Task: estimate the HSE06 hybrid DFT result for Al_Ge in a puckered GeSe single layer without substrate.
Answer: stable charge state at midgap Fermi level 0.00 e, most positive stable charge state 1 e and minimum stable charge state -1 e